[PW91] trigonal SiAl₂ in P3̄m1, (101̄0) face, 7.4 Å film: specific surface energy = 0.73 J/m²
[PBEsol+D3(BJ)] rhombohedral ordered Mg₀.₅Hg₀.₅S in R3m, (112̄0) face, 8.1 Å film: specific surface energy = 0.69 J/m²
[DFT-PBE] rhombohedral Cu₃AgO₂ in R3̄m: ΔHf = -0.37 eV atom⁻¹
[DFT (r2SCAN)] monoclinic TiTaAl₄ in P2/m, (100) face, 18.1 Å film (remark: doubtful: it includes the strain energy of another functional's geometry): specific surface energy = 1.85 J/m²
[DFT-PBE] trigonal MnCoS₂ in P3̄m1, (101̄0) face, 5.7 Å film: calculated band-gap energy = 0.00 eV
[optB86b-vdW] Pb5S4Se in C2/m, neutral S interstitial, 30-atom cell, from the pure elements (remark: doubtful: it includes the strain energy of another functional's geometry): ΔEf = 1.47 eV
[PET-OMat-S (machine-learned potential)] tetragonal ordered Sc₀.₇₅Al₀.₂₅N in I4/mmm, (100) face, 8.8 Å film: specific surface energy = 1.04 J/m²
[optB86b-vdW] α-tin(II) oxide, neutral O monovacancy, under +0.5% of biaxial strain in the (001) plane, 32-atom cell: electronic density of states near the Fermi level (within about 0.4 eV) = 0.051 states/eV per atom
[DFT-PBE] MgCdSn2O6 in R3: calculated largest spacing between adjacent energy levels near the Fermi level = 1.718 eV, calculated gap between the highest occupied and lowest unoccupied levels = 1.718 eV
[HSE06@PBE] hexagonal WSeTe in P6₃mc, 2D slab, 3 layers (remark: doubtful: the step to a band edge, which was taken from another method's bands, may not hold here): ionization energy = 3.63 eV
[DFT-PBEsol] tetragonal NbAs (niobium monoarsenide) in I4₁md, (100) face, 8.6 Å film: work function Φ = 4.63 eV
[DFT-PBEsol] Co3NiHfZrSi4 in P2: mean nearest-neighbour (NN) distance of cobalt for a coordination number of 4 = 2.223 Å, mean nearest-neighbour (NN) distance of nickel for a coordination number of 4 = 2.236 Å